DFT results

Task: estimate the GGA-PBEsol result for NiSn2 (space group I4/mcm).
Answer: atomic volume 18.5 Å³/atom